{"formula": "Y4SiGeTe2", "sg": "P2/m", "case": "As substituting for Te (site 1 of 2), 1 in 8", "xc": "r2SCAN", "density of states within about 0.4 eV of the Fermi level [states/eV per atom]": 0.289}
{"formula": "intermetallic Nb2WMo4", "sg": "R3m", "case": "Mo-site vanadium (next to 4 Mo and 4 Nb), sublattice concentration 1/16", "xc": "r2SCAN", "density of states within about 0.4 eV of the Fermi level [states/eV per atom]": 0.517}
{"formula": "Ti6Ga2C", "sg": "P-62m", "case": "Ta substituting for Ti (14-fold site), 1 in 18", "xc": "HSE12s", "density of states within about 0.4 eV of the Fermi level [states/eV per atom]": 0.466}
{"formula": "Hf2RhNiCu2Al2", "sg": "P-4m2", "case": "Rh-site Ru, sublattice concentration 1/4", "xc": "vdW-DF2", "density of states within about 0.4 eV of the Fermi level [states/eV per atom]": 0.536}
{"formula": "intermetallic Ti6PdIn", "sg": "Pm-3", "case": "Pd-site Pt, sublattice concentration 1/4", "xc": "r2SCAN+rVV10", "density of states within about 0.4 eV of the Fermi level [states/eV per atom]": 1.157}
{"formula": "nickel carbide (Ni3C)", "sg": "R-3c", "case": "Ni-site Pd, sublattice concentration 1/24", "xc": "r2SCAN", "density of states within about 0.4 eV of the Fermi level [states/eV per atom]": 0.577}
{"formula": "calcium tin antimonide (Ca5Sn2Sb)", "sg": "Fmmm", "case": "Sn-site Pb, sublattice concentration 1/8", "xc": "r2SCAN+SOC", "density of states within about 0.4 eV of the Fermi level [states/eV per atom]": 0.294}
{"formula": "titanium tantalum germanide (Ti2TaGe)", "sg": "P4/mmm", "xc": "optB88-vdW", "density of states within about 0.4 eV of the Fermi level [states/eV per atom]": 0.851}